Calculations on sodium metasilicate (Na2SiO3) (Cmc21, No. 36) with r2SCAN meta-GGA yield a highest polar longitudinal optical phonon frequency of 1107 cm⁻¹. Calculations on electron carriers in sodium indium tungstate (NaInW2O8) (P2/c, No. 13) with HSE06 + spin-orbit coupling (remark: The electrons are so heavy that they may hop rather than move in bands, which the calculation assumes) yield a 300 K Seebeck coefficient when doped to 1e+18 carriers per cubic centimeter of -771 μV/K, a 300 K Seebeck coefficient when doped to 1e+19 carriers per cubic centimeter of -572 μV/K, a 300 K Seebeck coefficient when doped to 1e+20 carriers per cubic centimeter of -374 μV/K and a 300 K Seebeck coefficient when doped to 1e+21 carriers per cubic centimeter of -173 μV/K. With HSE06 + spin-orbit coupling, we obtain for electron carriers in Nb8Cu2O21 (C2/m, No. 12) a 600 K Seebeck coefficient when doped to 1e+18 carriers per cubic centimeter of -715 μV/K, a 600 K Seebeck coefficient when doped to 1e+19 carriers per cubic centimeter of -516 μV/K, a 600 K Seebeck coefficient when doped to 1e+20 carriers per cubic centimeter of -318 μV/K and a 600 K Seebeck coefficient when doped to 1e+21 carriers per cubic centimeter of -120 μV/K. With r2SCAN meta-GGA, we obtain for NbBaSbO6 (P-31c, No. 163) a high-frequency dielectric constant of 3.68, an ε_0 − ε_∞ of 10.7, an optical refractive index of 1.92, a birefringence of 0.249, a sub-gap reflectivity R of 0.099 and an optical polarizability of 16.0 Å³ per formula unit.